Crystal & Symmetry & System & Functional & Result \\
\hline
AlYO2S & P4mm, No. 99 & neutral S vacancy (V_S), supercell size: 40 atoms, reference: pure elements & r2SCAN+D3(BJ)-ATM & defect formation energy 5.23 eV \\
Sc6C2PSe3 & P-1, No. 2 & neutral Sc vacancy (V_Sc) (next to 2 C, 1 P and 3 Se), 36-atom supercell & PBEsol & density of states within about 0.4 eV of the Fermi level 0.156 states/eV per atom \\